Computed values

When diffusion of the pair of substitutional Cl and a vacancy on Si sites along the Σ3 (112)[1-10] symmetric tilt grain boundary in fluorite CoSi2 is calculated with r²SCAN (remark: not checked against measurements), the segregation energy referenced to the identical defect in bulk CoSi2 (negative values favor segregation) is -1.60 eV.